Computed values

With PBEsol+DMFT, we obtain for Co3Al3Si (R-3m) a largest lasting moment of a d shell in the paramagnet of 0.235 μB and a largest instantaneous moment of a d shell of 1.310 μB.
Calculations on the (10-11) Pt2Au3 surface (R-3m) (slab thickness = 7.3 Å) with PET-OMAD-S (machine-learned potential) yield a surface energy of 1.4 J/m².
Calculations on a neutral missing Al atom (v_{Al}) (site 2 of 3) in In2Al5Sb7 (Imm2) (28-atom host supercell, chemical potentials taken from the elemental phases) with PET-OMat-S (machine-learned potential) yield a formation energy of 2.3 eV.
With DFT (r2SCAN), we obtain for the (101) Hf4TaN4 surface (I4/m) (slab thickness = 11.4 Å) a mean distance to the nearest neighbour of 2.154 Å, a distance between the film's outermost nuclei of 10.41 Å and a shortest distance between two atoms of 2.051 Å.
With DFT-PBEsol, we obtain for a neutral missing Si atom (v_{Si}) (8-fold site) in CaZn4Si3 (P4/mmm) (32 atoms/cell) a density of states within about 0.4 eV of the Fermi level of 0.231 states/eV per atom.
Calculations on TaPt (P4/mmm) with MACE-MPA-0 (machine-learned potential) yield a volume of 16 Å³ per atom.
With DFT-PBEsol, we obtain for neutral antisite Ca on the Pt sublattice (Ca_{Pt}) (site 2 of 3) in Ca2MnPt4Ga3 (P-4m2) (30-atom host supercell, chemical potentials taken from the elemental phases) a formation energy of 2.1 eV.
Calculations on S at the Po position (S_{Po}) (site 2 of 2) in Cs3PoSe (P-6) (substitution level 1/6) with DFT (LDA) (remark: doubtful: it includes the strain energy of another functional's geometry) yield a substitution energy of -0.5 eV.
With MACE-MPA-0 (machine-learned potential), we obtain for BaCoTe2O8 (C2/m) a volume of 17 Å³ per atom.
With DFT (r2SCAN), we obtain for neutral antisite Pt on the Pd sublattice (Pt_{Pd}) in FePtPd2Ni4 (Pmmm) (32 atoms/cell) a density of states within about 0.4 eV of the Fermi level of 0.910 states/eV per atom, a spin polarisation near the Fermi level of -61.24 %, a net spin moment of the cell of 29.23 μB and a largest spin moment on one atom of 3.250 μB.
With hybrid DFT (HSE06), we obtain for Zn at the Ga position (Zn_{Ga}) (next to 1 In, 1 S and 2 Se) in a sheet of ordered In0.25Ga0.75Se0.75S0.25 (substitution level 1/12) a theoretical widest gap near the Fermi level of 1.343 eV, a theoretical gap between filled and empty levels of 0.888 eV, a net spin moment of the cell of 1 μB and a largest spin moment on one atom of 0.153 μB.
With DFT-PBEsol, we obtain for the (100) surface of Cu2Ge3O8 (C2/m) (9.6 Å film) (remark: not the ground state) a surface energy of 0.5 J/m².
With DFT-PBEsol, we obtain for a neutral missing P atom (v_{P}) in ordered LiBaP0.5Sb0.5 (P-6m2) (24 atoms/cell) (remark: doubtful) a net spin moment of the cell of 0.007 μB and a largest spin moment on one atom of 0.000 μB.
Calculations on Er substituting for Nb in B-Nb2O5 (C2/c) (1 in 8) with DFT-PBEsol yield a lattice constant a of 12.89 Å, a lattice constant b of 4.919 Å, a lattice constant c of 5.633 Å, a mean distance from the doped site to its 6 nearest neighbours of 2.147 Å and a change in volume per atom of 2.706 %.
Calculations on a neutral missing Ti atom (v_{Ti}) in Zn2TiO4 (zinc orthotitanate) (Fd-3m) (28 atoms/cell) with DFT-PBEsol yield a net spin moment of the cell of 4 μB and a largest spin moment on one atom of 0.633 μB.
Calculations on SrLaCu2Ga12 (I4/mmm) with BEEF-vdW yield a density of states within about 0.4 eV of the Fermi level of 0.265 states/eV per atom.
Calculations on the (10-10) In3Se surface (R-3m) (slab thickness = 5.7 Å) with DFT (r2SCAN) yield a mean distance to the nearest neighbour of 2.922 Å, a distance between the film's outermost nuclei of 5.420 Å and a shortest distance between two atoms of 2.719 Å.
With DFT (r2SCAN), we obtain for P at the N position (P_{N}) (next to 1 Al, 2 Ga and 1 In) in ordered In0.125Ga0.625Al0.25N (C222) (substitution level 1/16) a substitution energy of 2.5 eV.
With DFT (r2SCAN), we obtain for a neutral Sb-on-Ga antisite in Hf5Ga2Sb (Fmmm) (32-atom cell, from the pure elements) a formation energy of -0.2 eV.
With hybrid DFT (HSE06), we obtain for the (010) surface of BeZnTe2 (Pna21) (12.4 Å film) a theoretical band gap of 2.9 eV.
With hybrid DFT (HSE06), we obtain for the (110) Ti5Ru3 surface (P4/mmm) (slab thickness = 10.8 Å) (remark: doubtful: it includes the strain energy of another functional's geometry) a surface energy of 2.5 J/m².
With DFT (r2SCAN), we obtain for the (110) Ag3CuAl3 surface (I4mm) (slab thickness = 4.2 Å) a theoretical band gap of 0.0 eV.
With TM, we obtain for Cu at the Ru position (Cu_{Ru}) in FeSi-type RuGe (substitution level 1/16) (remark: doubtful: it includes the strain energy of another functional's geometry) a substitution energy of 0.7 eV.
Calculations on a neutral missing Al atom (v_{Al}) in Y3Al2 (P4/mbm) (supercell size: 30 atoms, chemical potential limit: Y-rich) with rev-vdW-DF2 (remark: doubtful: it includes the strain energy of another functional's geometry) yield a formation energy of 0.9 eV.
Calculations on the (11-20) Mo2GaB surface (P6_3/mmc) (slab thickness = 4.6 Å) with DFT (r2SCAN) yield a mean distance to the nearest neighbour of 2.230 Å, a distance between the film's outermost nuclei of 3.134 Å and a shortest distance between two atoms of 2.084 Å.
With hybrid DFT (HSE06), we obtain for the (010) PbGe2F6 surface (C2/m) (slab thickness = 6.9 Å) (remark: doubtful: the cells may differ in a second way, such as a distortion that only some of them made, so their differences needn't come from the stated change) a theoretical smallest direct gap of 5.702 eV.
Calculations on the (001) Ag4SnSe5 surface (I4/m) (slab thickness = 5.5 Å) with MACE-MPA-0 (machine-learned potential) yield a surface energy of 0.2 J/m².
Calculations on Al at the In position (Al_{In}) in YCu4In (F-43m) (substitution level 1/4) with DFT (r2SCAN) yield a lattice constant a of 7.151 Å, a mean distance from the doped site to its 16 nearest neighbours of 2.971 Å and a change in volume per atom of -1.185 %.
With DFT-PBEsol, we obtain for LaYP2 (R-3m) a lowest optical phonon at the zone centre (negative if imaginary) of 119.0 cm⁻¹.
Calculations on a neutral missing Te atom (v_{Te}) in ordered Mg0.25Cd0.75Te (I-42m) (32 atoms/cell) with hybrid DFT (HSE06) yield a theoretical widest gap near the Fermi level of 1.572 eV and a theoretical gap between filled and empty levels of 1.572 eV.
With TASK, we obtain for a neutral Sb-on-Hf antisite in HfSbSe4 (C2/m) (36-atom cell) a density of states within about 0.4 eV of the Fermi level of 0.301 states/eV per atom.
Calculations on Rh at the Fe position (Rh_{Fe}) in K2FeC4O4 (Fddd) (substitution level 1/4) with DFT (r2SCAN) yield a net spin moment of the cell of 1 μB and a largest spin moment on one atom of 0.054 μB.